Computed values

CaAgAu2Ga2 (space group P-3m1, trigonal) by DFT-r2SCAN => electrons per atom (filled shells, Ga 4p) 2.6, band centre from the Fermi level (filled shells, Ga 4p) -3.21 eV
LaPdAuSn2 (space group P21/m, monoclinic) by DFT-r2SCAN => electrons per atom (filled shells, La 5d) 2.1, band centre from the Fermi level (filled shells, La 5d) -2.24 eV, electrons per atom (filled shells, La 4f) 0.2, band centre from the Fermi level (filled shells, La 4f) -1.59 eV, electrons per atom (filled shells, Pd 4d) 9.3, band centre from the Fermi level (filled shells, Pd 4d) -3.63 eV
Ca3Fe2Si4O14 (space group C2/c, monoclinic) by r²SCAN+U => bulk over shear modulus 2.41, longitudinal sound speed 6.79 km/s, transverse sound speed 3.51 km/s, mean sound speed 3.93 km/s, Debye temperature 514 K, minimum lattice thermal conductivity 1.5 W/(m K)
Ba3AgZn (space group C2/m, monoclinic) by DFT-r2SCAN => mean Bader charge (Ba) 0.80 e, mean Bader charge (Ag) -1.35 e, mean Bader charge (Zn) -1.04 e
CuTaPS5 (space group P-1, triclinic) by r²SCAN+rVV10 => electron mass (along a) 0.59 m_e, electron mass (at 9° from the normal to the ac plane) 3.0 m_e, electron mass (at 3° from the normal to the ab plane) 13 m_e
Nb5Zn (space group Cmmm) by DFT-r2SCAN => width of hyperbolic range 0.00 eV, mean interband ε2 from 800 to 2500 nm 55
Ta2VRu3 (space group Cmmm, orthorhombic) by DFT-r2SCAN => field gradient Vzz (Ta) 6.32 ×10²¹ V/m², field gradient's asymmetry (Ta) 0.12, quadrupole coupling size (Ta) 484 MHz, highest NQR line (Ta) 104 MHz, field gradient Vzz (V) -0.76 ×10²¹ V/m², field gradient's asymmetry (V) 0.51
La3Pt2Al4 (space group C2/m, monoclinic) by DFT-r2SCAN => states at the Fermi level per eV per atom of its element (La 5d) 1.00, states at the Fermi level per eV per atom of its element (La 4f) 0.092, states at the Fermi level per eV per atom of its element (Pt 5d) 0.22, states at the Fermi level per eV per atom of its element (Al 3p) 0.59
CaRhAsF (space group P4/nmm, tetragonal) by DFT-r2SCAN => field gradient Vzz (As) -6.24 ×10²¹ V/m², field gradient's asymmetry (As) 0.00, quadrupole coupling size (As) 46.9 MHz, highest NQR line (As) 23.5 MHz, field gradient Vzz (F) 0.22 ×10²¹ V/m², field gradient's asymmetry (F) 0.00
Cs2Rb4Be2O5 (space group C2/m, monoclinic) by DFT-r2SCAN => mean Bader charge (Cs) 0.78 e, mean Bader charge (Rb) 0.79 e, mean Bader charge (Be) 1.73 e, mean Bader charge (O) -1.64 e
NpP2BrO8 (space group P-1, triclinic) by DFT-r2SCAN => field gradient Vzz (P) -2.92 ×10²¹ V/m², field gradient's asymmetry (P) 0.22, field gradient Vzz (Br) 147 ×10²¹ V/m², field gradient's asymmetry (Br) 0.03, quadrupole coupling size (Br) 1094 MHz, highest NQR line (Br) 547 MHz
La4Ir3 (space group R-3m, rhombohedral) by DFT-r2SCAN => interband ε2 (3 eV) 15, interband ε2 (5 eV) 10
C18H14Te (space group C2/c, monoclinic) by r²SCAN+rVV10 => electrons per atom (filled shells, C 2p) 3.1, band centre from the valence band top (filled shells, C 2p) -5.59 eV, electrons per atom (filled shells, H 1s) 0.7, band centre from the valence band top (filled shells, H 1s) -6.06 eV, electrons per atom (filled shells, Te 5s) 1.7, band centre from the valence band top (filled shells, Te 5s) -10.66 eV
BaCoZnGa2 (space group P4/mmm, tetragonal) by DFT-r2SCAN => bulk modulus 67 GPa
CrRh3Se4 (space group P-43m, cubic) by DFT-r2SCAN => states at the Fermi level 0.45 per eV per atom
Y4Ta2In3C3 (space group C2/c, monoclinic) by DFT-r2SCAN => mean Bader basin volume (Y) 15.4 Å³, mean Bader basin volume (Ta) 16.9 Å³, mean Bader basin volume (In) 30.7 Å³, mean Bader basin volume (C) 16.1 Å³